1. low-density amorphous InGaZnO4 (5.24 g/cm³), O atom (of a hydroxyl; neighbours Ga at 2.00 Å (which has 5 O), In at 2.16 Å (5 O); H at 0.974 Å; 0.97 Å from the defect) at interstitial H (charge -1; as a hydroxyl; nearest metals Ga at 2.5 Å, Ga at 2.7 Å, In at 2.7 Å, Ga at 3.3 Å and Zn at 3.3 Å): HSE06 ΔSCF on r2SCAN geometries (remark: a learned potential made the glass; metals trap two of the electrons, and in HSE06 such forms are almost never as stable as charge +1; includes a lasting rearrangement of the glass; without the cell's charged background, about 0.2 eV higher per unit of positive charge) core-level O 1s binding-energy shift (relative to its element's mean in the defect-free film) 0.48 eV